First-principles data

Crystal	Space group	Theory	Result
AlGa₂Zr₅	I4/mcm	r2SCAN	quadrupole coupling size (Al) 1.03 MHz; highest NQR line (Al) 0.310 MHz
Ag4Te2SeS5	Amm2	r2SCAN+rVV10	states at Fermi level with spin-orbit coupling 0.23 per eV per atom